Calculations on initially bare GaAs(110), after adsorbing 6.7 HBr per nm² (1.35 nm² cell) with r2SCAN+rVV10 (remark: a rebuilt layer, which a real surface needn't reach; from a provisional projection) yield a mean ICOHP of the intact Ga–As back bonds before modification, for surface Ga bonded to 1 Br of the added atoms of -5.17 eV and a back-bond strength as mean ICOHP after modification, intact Ga–As bonds of surface Ga bonded to 1 added Br of -4.98 eV.